| Crystal | Space group | System | observed | Theory | Remark | Result |
|---|---|---|---|---|---|---|
| Au2 In3 Sb1 | P-4m2 | Ga-for-Au substitution (Ga_Au), 1 in 8 | - | optB88-vdW | doubtful: it includes the strain energy of another functional's geometry | substitution energy 0.57 eV |
| F6 Ga1 Ti1 | R-3 | Sn-for-Ti substitution (Sn_Ti), 1 in 4 | - | PBEsol+DMFT | - | largest long-lived d-shell local moment in the paramagnetic state 0.978 μB; largest equal-time local magnetic moment of any d shell 1.244 μB |
| O6 Ru1 Sc1 Sr2 | C2/m | neutral O interstitial (O_i), 30-atom cell, from the pure elements | - | GGA-PBEsol | not the ground state | E_f 1.35 eV |
| Rh6 V1 W1 | P-6m2 | neutral C interstitial defect (C_i), 24-atom cell, from the pure elements | - | r²SCAN+SOC | doubtful: it includes the strain energy of another functional's geometry | E_f 1.73 eV |
| Mg3Y4Ga | P4/mmm | Ag substituting for Mg (next to 6 Mg and 8 Y), 1 in 12 | - | SevenNet-l3i5 (machine-learned potential) | - | substitution energy -0.37 eV |
| La2 Sb2 Y1 | P4/mbm | - | - | HSE | - | calculated band gap 0.00 eV |
| Ge1 Pt1 Rh1 | F-43m | Pd-for-Rh substitution (Pd_Rh), 1 in 8 | - | r²SCAN | - | density of states within about 0.4 eV of the Fermi energy 0.308 states/eV per atom |
| Ag1 Cu1 Sn1 Te4 Zn1 | I-4 | In-for-Sn substitution (In_Sn), 1 in 4 | - | HSE | - | calculated largest energy gap near the Fermi level 0.457 eV; calculated HOMO-LUMO gap 0.000 eV |
| Co3 Mo1 Ti4 | P4/mmm | (110) slab, 10.7 Å film | - | HSE12 | - | calculated band gap 0.00 eV |
| O4 Pb3 | Pbam | (100) slab, 10.2 Å film | bulk O4 Pb3 (red lead, P42/mbc): band gap 2.25 eV | LDA | - | calculated band gap 1.43 eV |
| Cu1 In1 O6 Si2 | R3 | B-for-Si substitution (B_Si) (site 1 of 2), 1 in 8 | - | rMS-RPBEl | - | net spin magnetization integrated over the cell 1 μB; largest atomic spin magnetic moment 0.335 μB |
| Au4 Ba1 Pd2 | I4/mmm | - | - | GGA-PBEsol | - | lowest Γ-point phonon frequency excluding acoustic modes (imaginary reported as negative) 48.18 cm^-1 |
| HfNb2N3 | P-6m2 | - | - | HSE | - | density of states within about 0.4 eV of the Fermi energy 0.216 states/eV per atom |
| Cu2 Ge1 O3 | Cc | (010) slab, 15.9 Å film | - | HSE | doubtful: the cells may differ in a second way, such as a distortion that only some of them made, so their differences needn't come from the stated change | specific surface energy 0.87 J/m² |
| Al3 Ir1 Ti2 | P6_3/mmc | Co-for-Ir substitution (Co_Ir), 1 in 6 | - | HISS | - | density of states within about 0.4 eV of the Fermi energy 0.306 states/eV per atom; DOS spin polarization near EF 10.03 %; net spin magnetization integrated over the cell 16.5 μB; largest atomic spin magnetic moment 1.718 μB |
| Ba2 In3 Mg1 Pd4 | P-4m2 | - | - | GGA-PBEsol | - | density of states within about 0.4 eV of the Fermi energy 0.530 states/eV per atom |
| Ir2 La3 | R-3 | - | - | r²SCAN | - | density of states within about 0.4 eV of the Fermi energy 0.780 states/eV per atom |
| Cu3 Ni2 Pt1 | Cm | (010) slab, 5.2 Å film | - | r²SCAN | - | magnetization M 0.27 μB per atom |
| Cs2 S1 | Pnma | (001) slab, 15.4 Å film | - | GGA-PBEsol | - | specific surface energy 0.18 J/m² |
| Au1 Ti1 Zn2 | F-43m | (110) slab, 6.6 Å film | - | HSE | - | calculated band gap 0.00 eV |
| Pd1 V7 | Im-3m | - | - | MACE-MPA-0 (machine-learned potential) | - | volume per atom 13.5 Å³ per atom |
| Ni5 Zn7 Zr1 | C2 | neutral missing Zn atom (v_Zn) (next to 5 Ni, 8 Zn and 1 Zr), 26-atom cell | - | r²SCAN | - | density of states within about 0.4 eV of the Fermi energy 0.557 states/eV per atom |
| Ag1 Cu6 Pt1 | P4/mmm | neutral Pt-on-Ag antisite defect (Pt_Ag), 32-atom cell, from the pure elements | - | HSE | doubtful: it includes the strain energy of another functional's geometry | E_f -1.12 eV |
| Co1 In8 | P-62m | (10-10) slab, 20.2 Å film | - | HISS | doubtful: it includes the strain energy of another functional's geometry | specific surface energy 0.53 J/m² |